compound & space group & system & measured & method & remark & result \\
\hline
B$_{30}$Ba$_{4}$Li$_{4}$Ti & P4/m & - & - & DFT-r2SCAN & - & mean atomic volume 10.1 A^3/atom \\
CoCuFeNiO$_{4}$ & P2/c & - & - & r2SCAN+U & - & enthalpy of formation -1.24 eV atom⁻¹ \\
Os2TaAl & P-3m1 & (01-18) surface & - & DFT-r2SCAN & - & workfunction 4.82 eV \\
AsFeGe$_{2}$Ni$_{2}$ & Pnma & - & - & DFT-r2SCAN & - & compression modulus 121 GPa \\
B$_{2}$BeO$_{4}$ & Pc & - & - & G0W0 from r2SCAN & - & offset of the lowest direct bandgap above the fundamental bandgap in one-shot GW before excitonic corrections 0.12 eV \\
chalcopyrite As$_{2}$GeMg & - & - & - & DFT-HSE06 & - & calculated bandgap 1.57 eV \\
Ba$_{4}$C$_{3}$Sn & C2/m & - & - & DFT-r2SCAN & - & compression modulus 33 GPa \\
O$_{3}$Sr$_{4}$ & R-3m & - & - & DFT-r2SCAN & - & enthalpy of formation -2.45 eV atom⁻¹ \\
CoFe$_{2}$Sb$_{3}$Ta$_{2}$V & P3m1 & - & - & DFT-r2SCAN & the magnetic order is undecided & net spin moment 0.11 μB per atom \\
Th2Mn3Ni7 & P-62m & - & - & DFT-r2SCAN & - & elastic shear modulus 57 GPa; modulus of elasticity 150 GPa \\
B2 MnZn & Pm-3m & (210) surface & - & DFT-r2SCAN & - & workfunction 4.20 eV \\
Al$_{3}$Mn & Pm-3m & - & Al3Mn (phase not stated): band gap 0 eV (metallic, no gap) & DFT-r2SCAN & - & calculated bandgap 0.00 eV \\